orthorhombic LiSr3As2H (No. 62) was studied in r2SCAN, where its formation enthalpy equals -1.18 eV/atom. tetragonal Au14ZnSn (No. 123) was studied in r2SCAN, where its interband ε2 at 3 eV equals 8.9 and its interband ε2 at 5 eV equals 4.7.